Simulation summary

Calculations on tetragonal AlBaCa (I4mm) with DFT (r2SCAN) yield an elastic constant (C11) of 35.8 GPa, an elastic constant (C12) of 11.7 GPa, an elastic constant (C13) of 14.7 GPa, an elastic constant (C33) of 25.8 GPa, an elastic constant (C44) of 15.0 GPa and an elastic constant (C66) of 23.5 GPa.
Calculations on tetragonal HfIr4Sc3 (I4/mmm) with DFT (r2SCAN) yield a states at the Fermi level per eV per atom of its element (Sc 3d) of 0.23, a states at the Fermi level per eV per atom of its element (Hf 5d) of 0.31 and a states at the Fermi level per eV per atom of its element (Ir 5d) of 0.58.
Calculations on hexagonal HoSn6V6 (P6/mmm) with DFT (r2SCAN) yield an energy of formation of -0.3 eV per atom.
Calculations on cubic Nb3W (Fm-3m) with DFT (r2SCAN) yield a states at the Fermi level of 1.06 per eV per atom.
With DFT (r2SCAN), we obtain for orthorhombic Al5Ca2Pd3 (Ibam) a plasma frequency of 3.46 eV, a rms Fermi velocity of 4.55 ×10⁵ m/s, a resistivity times mean free path of 20.0 ×10⁻¹⁶ Ω m², a lowest plasma frequency of 3.36 eV, a highest plasma frequency of 3.54 eV and a resistivity times mean free path along best axis of 19.1 ×10⁻¹⁶ Ω m².
With r2SCAN+rVV10, we obtain for tetragonal K2NaSbSe4 (I-42m) a volume of 29 Å³ per atom.
With DFT (r2SCAN), we obtain for tetragonal NbPt9V2 (P4/mmm) a plasma frequency of 2.93 eV, a rms Fermi velocity of 3.11 ×10⁵ m/s, a resistivity times mean free path of 21.1 ×10⁻¹⁶ Ω m², a lowest plasma frequency of 2.34 eV, a highest plasma frequency of 3.18 eV and a resistivity times mean free path along best axis of 18.8 ×10⁻¹⁶ Ω m².
With DFT (r2SCAN), we obtain for Mg3Pd3Ga2 (Cmcm) a width of hyperbolic range of 0.00 eV and a mean interband ε2 from 800 to 2500 nm of 49.
With r2SCAN+U, we obtain for triclinic Co3Mn3Nb2O16 (P1) an elastic constant (C45) of -0.5 GPa, an elastic constant (C46) of -0.3 GPa and an elastic constant (C56) of -1.0 GPa.
With DFT (r2SCAN), we obtain for Sr2AlRuO6 (R-3m) an energy above hull of 55 meV/atom, a cohesive energy of 5.61 eV/atom and a density of 5.51 g/cm³.
Calculations on monoclinic Cl5CoCsPb (C2/c) with r2SCAN+U+rVV10 shifted to the HSE06 gap yield an onset of direct absorption at 1 per μm of 4.09 eV, a calculated onset above band gap of 0.10 eV, an onset of direct absorption at 10 per μm of 5.37 eV, a direct absorption at 589 nm of 0.00 per μm and an efficiency of an ideal solar cell 0.5 μm thick by direct absorption of 0.0 %.
Calculations on Rb2PmPuO6 (Fm-3m) with hybrid DFT (HSE06) (remark: 4f levels left out) yield a calculated band gap of 3.2 eV.